First-principles data

When the reaction Ta-O + H2S → Ta-SH + H-O of one molecule with one Ta-O bond in amorphous Ta2O5 (at one 1.87 Å bond picked as typical, with the attacked Ta bonded to 6 O, and the leaving O to 2 Ta at an angle of 135° to the bond) is calculated with r2SCAN+rVV10 (remark: this method missed its lab check on reaction energies; a learned potential made the glass; other bonds change too; the search is unsure in glasses with a metal; the molecule splits at another bond first; the attacked bond doesn't fully break), the ΔGr (T = 25 °C, pi = 1 bar for every gas) is 2.06 eV, the ΔGr (T = 400 °C, pi = 1 bar for every gas) is 2.76 eV and the ΔGr (T = 900 °C, pi = 1 bar for every gas) is 3.65 eV.

When the reaction Sr-O + HCl → Sr-Cl + H-O of one molecule with one Sr-O bond in a-SrTiO3 (lowest found in a search over such bonds) is calculated with PBE0-D3(BJ) on r2SCAN+rVV10 geometries (remark: the same calculation in r2SCAN+rVV10 missed its lab check on reaction energies; a learned potential made the glass; the search is unsure in glasses with a metal; the attacked bond doesn't fully break), the energy change on reaction, starting from the free gas and the gas-free glass (negative when favoured) is -2.13 eV.

We ran r2SCAN-D4/SMD//B3LYP-D4 with no outer waters and a literature proton hydration energy on the deprotonation of [Ca(C6H6O7)(H2O)5] to [Ca(C6H5O7)(H2O)5]⁻ and H⁺ in aqueous solution (ligand, in any protonation state: citrate) (remark: the same calculation in ωB97M-V/SMD missed its lab check; the method's mean absolute error on like measurements is 4.0 log units) and found that its acidity constant pK_a at 25 °C is 7.2.

When tetragonal (P42/nmc) ZrO2 with Ca on 6.25% of the cation sites and Nb on 12.5% of the cation sites (stress-free, one quasi-random Zr26Nb4Ca2O64 cell) is calculated with HSE06 (remark: not checked against measurements; the tetragonal cell is distorted, and is tetragonal only on average), the calculated band gap Eg (counting any defect levels) is 4.94 eV.